Calculated properties

| Crystal | Symmetry | Functional | μh (p = 10¹⁹ cm⁻³, 600 K, AMSET) [cm²/Vs] |
|---|---|---|---|
| sulvanite-type Cu3VTe4 | - | AMSET without the carriers' screening of phonons (r²SCAN's bands fitted to HSE06's, with spin-orbit coupling) | 104 |
| Sn2SiTe6 | C2/c | AMSET without the carriers' screening of phonons (r²SCAN's bands fitted to HSE06's, with spin-orbit coupling) | 11 |